{"formula": "Si0.5Ge0.5(100) p(2×2) buckled-dimer surface with 13.1 H atoms nm⁻² adsorbed on the initially clean surface", "case": "reaction H(g) → H(surface), lateral cell area of 1.23 nm²", "xc": "RPBE//r²SCAN+rVV10", "remark": "r2SCAN+rVV10 missed its lab check on metals; a rebuilt layer, which a real surface needn't reach; one random arrangement of the alloy", "mean reaction energy (from zero up to this coverage) [eV]": -2.54}
{"formula": "F-for-H exchanged 4H-SiC(000-1) (6.1 per nm²) starting from one H on every top C", "case": "reaction H(surface) + HF(g) → F(surface) + H2(g), lateral cell area of 0.98 nm²", "xc": "RPBE//r²SCAN+rVV10", "remark": "r2SCAN+rVV10 missed its lab check on metals; a rebuilt layer, which a real surface needn't reach; on the hexagonally stacked one of this polytype's two terraces", "mean reaction energy (from zero up to this coverage) [eV]": 0.51, "mean reaction energy (from 3.1 per nm² up to this coverage) [eV]": -0.45}
{"formula": "Ge(100)-(2×1):Cl (one Cl on each dimer atom) with 3.1 Cl per nm² replaced by F", "case": "reaction Cl(surface) + HF(g) → F(surface) + HCl(g), lateral cell area of 1.28 nm²", "xc": "r²SCAN+rVV10", "remark": "this method missed its lab check on metals", "mean reaction energy (from zero up to this coverage) [eV]": 0.34, "mean reaction energy (from 1.6 per nm² up to this coverage) [eV]": 0.34}
{"formula": "HBr-dosed m-WO3(001), initially clean, at an uptake of 3.7 HBr nm⁻²", "case": "reaction HBr(g) → HBr(surface, split or whole), lateral cell area of 1.08 nm²", "xc": "rev-vdW-DF2//r²SCAN+rVV10", "remark": "not checked against measurements", "mean reaction energy (from zero up to this coverage) [eV]": -0.81, "mean reaction energy (from 2.8 per nm² up to this coverage) [eV]": -0.81}
{"formula": "fluorinated (001) surface of monoclinic HfO2, with 7.6 bridging F per nm², after adsorbing 3.8 HF per nm²", "case": "reaction HF(g) → HF(surface, split or whole), lateral cell area of 1.05 nm²", "xc": "r²SCAN+rVV10", "remark": "not checked against measurements; the starting surface has a lower form", "mean reaction energy (from zero up to this coverage) [eV]": -1.74, "mean reaction energy (from 1.9 per nm² up to this coverage) [eV]": -1.69}
{"formula": "initially clean GaAs(110) after adsorption of 11.8 Cl atoms per nm²", "case": "reaction 1/2 Cl2(g) → Cl(surface), lateral cell area of 1.35 nm²", "xc": "RPBE//r²SCAN+rVV10", "remark": "r2SCAN+rVV10 missed its lab check on metals; a rebuilt layer, which a real surface needn't reach", "mean reaction energy (from 8.9 per nm² up to this coverage) [eV]": -0.87}
{"formula": "rearranged form of bare monoclinic ZrO2(001), after adsorbing 5.6 HF per nm²", "case": "reaction HF(g) → HF(surface, split or whole), 1.07 nm² cell", "xc": "RPA@PBEsol//r²SCAN+rVV10", "remark": "not checked against measurements; a rebuilt layer, which a real surface needn't reach", "mean reaction energy (from zero up to this coverage) [eV]": -1.92}
{"formula": "GaN(0001) after 1.9 HF per nm² adsorb on a surface having three Ga–NH2 and one Ga–NH3 per four top-layer Ga atoms", "case": "reaction HF(g) → HF(surface, split or whole), lateral cell area of 1.05 nm²", "xc": "RPBE//r²SCAN+rVV10", "remark": "not checked against measurements; the polar slab has an unscreened field", "mean reaction energy (from zero up to this coverage) [eV]": -1.44, "mean reaction energy (from 1.0 per nm² up to this coverage) [eV]": -1.33}
{"formula": "initially clean Cu(100) after adsorption of 11.8 S atoms per nm²", "case": "reaction 1/2 S2(g) → S(surface), lateral cell area of 1.01 nm²", "xc": "r²SCAN+rVV10", "remark": "this method missed its lab check; a rebuilt layer, which a real surface needn't reach", "mean reaction energy (from zero up to this coverage) [eV]": -1.83, "mean reaction energy (from 7.9 per nm² up to this coverage) [eV]": -0.94}
{"formula": "bare buckled-dimer Si(100), p(2×2) cell, following sulfur adsorption to 1.7 × 10¹⁴ cm⁻²", "case": "reaction H2S(g) → S(surface) + H2(g), lateral cell area of 1.18 nm²", "xc": "RPBE//r²SCAN+rVV10", "remark": "r2SCAN+rVV10 missed its lab check on metals", "mean reaction energy (from zero up to this coverage) [eV]": -1.27}
{"formula": "initially bare Pd(111), after adsorbing 5.1 F per nm²", "case": "reaction HF(g) → F(surface) + 1/2 H2(g), 0.79 nm² cell", "xc": "r²SCAN+rVV10", "remark": "this method missed its lab check; its electronic state is in doubt; r2SCAN+rVV10's magnetism here may be an artefact", "mean reaction energy (from zero up to this coverage) [eV]": 0.36}
{"formula": "HF-exposed β-Si3N4(10-10) with 4.5 NH2/nm² and 4.5 NH/nm², after 6.0 HF/nm² had adsorbed", "case": "reaction HF(g) → HF(surface, split or whole), lateral cell area of 1.32 nm²", "xc": "RPBE//r²SCAN+rVV10", "remark": "not checked against measurements", "mean reaction energy (from zero up to this coverage) [eV]": -1.12, "mean reaction energy (from 4.5 per nm² up to this coverage) [eV]": -0.76}